Simulation summary

We ran r²SCAN+U+rVV10 on Zn2MnSnO6 (P1, no. 1) and found that its largest atomic magnetic moment is 2.65 μ_B, its spontaneous magnetization is 0.00 T and its energy change from FM to the most stable non-FM ordering is -3 meV per magnetic atom.

We ran r2SCAN meta-GGA on AgHf2O3(BO3) (Pbca, no. 61) and found that its volume per atom is 11.3 Å^3/atom.

When NiPdB (Pmn21, no. 31) is calculated with r2SCAN meta-GGA, the formation energy is -0.17 eV atom⁻¹.

We ran r²SCAN+U on NiCr2ZrO6 (P-1) and found that its formation energy is -2.53 eV atom⁻¹.